cubic H<sub>3</sub>RhY (Pm-3m) by PBEsol with the coupling to phonons -> γ 5.70 mJ/(mol K²)